Bi2SeTe2, atomically thin sheet, two monolayers in the same orientation, tellurium above bismuth by DFT-LDA → interlayer binding energy of the bilayer 0.223 J/m2